Computed values

ordered Sn<sub>0.5</sub>Ge<sub>0.5</sub>N (I-42d) was studied in GGA-PBEsol (remark: doubtful), where its N(E) within ~0.2 eV of E<sub>F</sub> equals 0.029 states/eV per atom.